DFT results

Zn4SnGeSi2N8 (P1)
functional: GGA-PBE
d_max from N to its first coordination shell: 2.111 Å

monoclinic GaIn2BN4 (Cm), 4 GPa
functional: GGA-PBE
d_max from N to its first coordination shell: 2.124 Å
ΔV/V: -2.817 %

In2Ga2N3As (Pmm2), +0.5% biaxial strain in the (100) plane
functional: GGA-PBEsol
d_max from N to its first coordination shell: 2.183 Å
lattice strain Δd/d0 of the (100) planes: -0.405 %

monoclinic Sc2AlGa3N6 (Cm), 6 GPa
functional: GGA-PBE
d_max from N to its first coordination shell: 2.188 Å
ΔV/V: -7.498 %

AlB3N4 (Imm2), at 1 GPa
functional: PBE+D3(BJ)
d_max from N to its first coordination shell: 1.567 Å
ΔV/V: -3.131 %

orthorhombic AlBN2 (Pmm2), 3 GPa
functional: r²SCAN+rVV10
d_max from N to its first coordination shell: 1.552 Å
ΔV/V: -6.524 %

monoclinic NbTi5C2N2 (C2), +2% (001) biaxial strain
functional: r²SCAN
d_max from N to its first coordination shell: 2.169 Å
lattice strain Δd/d0 of the (001) planes: -1.241 %

Sc5In3N8 (Pmm2), +1.6% uniaxial strain along [010]
functional: GGA-PBE
d_max from N to its first coordination shell: 2.398 Å
avg. transverse strain εT: -0.439 %

Ga3AlN2AsP (Cm), +1.5% biaxial strain in the (010) plane
functional: LDA
d_max from N to its first coordination shell: 2.062 Å
lattice strain Δd/d0 of the (010) planes: -1.183 %

orthorhombic Ge2N2O (Cmc21), -1.5% strain applied along the [001] axis
functional: r²SCAN
d_max from N to its first coordination shell: 1.832 Å
avg. transverse strain εT: 0.162 %

monoclinic Ga2Al2N3Sb (Pm), -0.75% (001) biaxial strain
functional: r²SCAN
d_max from N to its first coordination shell: 1.963 Å

monoclinic HfNb5N6 (C2/m), -2.4% strain applied along the [100] axis
functional: r²SCAN
d_max from N to its first coordination shell: 2.327 Å